First-principles data

crystal & symmetry & functional & remark & formation energy per atom [eV/atom] \\
\hline
ordered CaHf$_{0.25}$Zr$_{0.75}$S$_{3}$ & Pm & DFT-LDA & doubtful: it includes the strain energy of another functional's geometry & -2.0 \\